DFT results

Crystal; Method; Remark; Valence offset (film less substrate) [eV]; Conduction offset (film less substrate) [eV]
trigonal Rb2PtC2 (10-10)/monoclinic zirconium trisulfide (001) heterojunction; r2SCAN+rVV10 with HSE06 band edges; -; 2.09; 1.61
cubic VFeSb (110)/cubic LiAlGe (110) heterojunction; r2SCAN+rVV10 with HSE06 band edges; -; -0.59; 0.53
tetragonal zinc silicon arsenide (100)/orthorhombic zinc germanium nitride (010) heterojunction; r2SCAN+rVV10 with HSE06 band edges; -; 2.00; 0.43
orthorhombic BaCu4S3 (011)/orthorhombic indium monosulfide (010) heterojunction; r2SCAN+rVV10 with HSE06 band edges; -; 1.06; 0.04
orthorhombic ruthenium diantimonide (110)/silicon carbide (110) (F-43m) heterojunction; r2SCAN+rVV10 with HSE06 band edges; -; 0.76; -0.94
tetragonal AlGaAs2 (100) [zincblende (110)]/orthorhombic Ca3VN3 (001) heterojunction; r2SCAN+rVV10 with HSE06 band edges; -; 0.49; 0.33
orthorhombic molybdenum trioxide (100)/tetragonal AgLaOS (103) heterojunction; r2SCAN+rVV10 with HSE06 band edges; -; -2.84; -2.03
tetragonal silver aluminum sulfide (110)/tetragonal silver gallium sulfide (110) heterojunction, lattice match 2; HSE06; not checked against measurements; -0.27; 0.64
orthorhombic tin monosulfide (100)/trigonal magnesium iodide (0001) heterojunction; r2SCAN+rVV10 with HSE06 band edges; -; 2.05; -0.86
tetragonal magnesium germanium phosphide (001)/tetragonal cadmium tin phosphide (100) heterojunction; r2SCAN+rVV10 with dielectric-dependent hybrid r2SCAN band edges; not checked against measurements; -0.38; 0.60
F-43m CdSe(100) on I-42d ZnSnAs2(100), fit 3; r2SCAN+rVV10 with dielectric-dependent hybrid r2SCAN band edges; not checked against measurements; -0.95; 0.18
rhombohedral barium titanate (11-20)/monoclinic Ba3As14 (010) heterojunction; r2SCAN+rVV10 with HSE06 band edges; -; -2.27; -0.36
Pca21 HfO2(100) on I41/a CaMoO4(001); r2SCAN+rVV10 with HSE06 band edges; -; 0.37; 1.59
Pnma Sr2Ge(100) on P63/mmc InSe(0001); r2SCAN+rVV10 with HSE06 band edges; -; 1.36; 1.02
cubic ruthenium diselenide (100)/silicon carbide (100) (F-43m) heterojunction; r2SCAN+rVV10 with HSE06 band edges; -; 0.82; -0.17
Fm-3m HfO2(111) on Fm-3m Be2C(111); r2SCAN+rVV10 with HSE06 band edges; -; -4.02; -0.50
monoclinic HZO (001) [ferroelectric hafnia (100)]/cubic barium selenide (100) heterojunction; r2SCAN+rVV10 with HSE06 band edges; -; -2.14; 0.92
Fm-3m BaTe(100) on F-43m SiC(100); r2SCAN+rVV10 with HSE06 band edges; -; -0.13; -0.31
tetragonal CsAgO (110)/rhombohedral calcium cyanamide (11-20) heterojunction; r2SCAN+rVV10 with HSE06 band edges; -; -0.66; -2.78
Fddd Ag2SO4(011) on P-4m2 Si3Ge(110) [diamond structure (100)]; r2SCAN+rVV10 with HSE06 band edges; -; -2.22; 0.12
cubic aluminum antimonide (100)/tetragonal barium hydride chloride (001) heterojunction; r2SCAN+rVV10 with HSE06 band edges; -; 2.46; -0.42
P42/mnm ZnF2(100) on P213 FeSi(100); r2SCAN+rVV10 with HSE06 band edges; -; -3.50; 1.20
I4/mmm Ba2PbO4(110) on F-43m AlP(110); r2SCAN+rVV10 with HSE06 band edges; -; -1.52; -1.38
hexagonal Ba4Ta2O9 (0001)/tetragonal zinc germanium phosphide (101) heterojunction; r2SCAN+rVV10 with HSE06 band edges; -; -1.29; 2.44